{"compound": "NbS₂Cl₂", "space_group": "C2/m", "method": "r2SCAN+D4", "mode-averaged phonon linewidth normalized by frequency at 300 K in r2SCAN with van der Waals corrections [%]": 1.0, "κL,max/κL,min (r2SCAN+vdW, 300 K)": 14.6, "thermal-conductivity-weighted median phonon mean free path at 300 K from r2SCAN BTE calculations [nm]": 54.1, "κL (avg., isotopically pure, 300 K, r2SCAN-BTE) [W m-1 K-1]": 6.93, "κ_lat along the highest-conductivity axis (T = 300 K, r2SCAN+rVV10) [W m-1 K-1]": 12.0, "4-phonon to total scattering rate ratio for heat-carrying modes (phonon BTE, r2SCAN, 300 K) [%]": 6}
{"compound": "NbTaS₂Cl₂", "space_group": "Pm", "method": "r2SCAN+rVV10", "mode-averaged phonon linewidth normalized by frequency at 300 K in r2SCAN with van der Waals corrections [%]": 0.3, "κL,max/κL,min (r2SCAN+vdW, 300 K)": 24.4, "thermal-conductivity-weighted median phonon mean free path at 300 K from r2SCAN BTE calculations [nm]": 123.8, "κL (avg., isotopically pure, 300 K, r2SCAN-BTE) [W m-1 K-1]": 34.64, "4-phonon to total scattering rate ratio for heat-carrying modes (phonon BTE, r2SCAN, 300 K) [%]": 3, "κ_lat along the highest-conductivity axis (T = 300 K, r2SCAN+rVV10) [W m-1 K-1]": 59.9}
{"compound": "NdB2N2Br3", "space_group": "Pma2", "system": "temperature: 300", "method": "Boltzmann equation in r2SCAN+rVV10", "mode-averaged phonon linewidth normalized by frequency at 300 K in r2SCAN with van der Waals corrections [%]": 9.7}
{"compound": "HoCs₃S₃", "space_group": "C2/m", "system": "temperature: 300", "method": "Boltzmann equation in r2SCAN+rVV10", "mode-averaged phonon linewidth normalized by frequency at 300 K in r2SCAN with van der Waals corrections [%]": 8.8}